Computed values

* AlHI2 adsorbed on Al/Cu-terminated η2-CuAl(001) (axes b < c < a): detailed balance with unit sticking on optB88-vdW//rev-vdW-DF2 (remark: the same calculation in rev-vdW-DF2 missed its lab check on binding energies) log10 of the desorption rate constant in s⁻¹ (200 °C) -6.8, log10 of the desorption rate constant in s⁻¹ (300 °C) -2.6, log10 of the desorption rate constant in s⁻¹ (400 °C) 0.3